Computed values

Calculations on Sc2Bi2TeSe [P4mm] with r²SCAN+rVV10 yield a volume of 26 Å³/atom.

With BLYP, we obtain for AuCuHgSnTe4 [I-4] a calculated band-gap energy of 0.0 eV.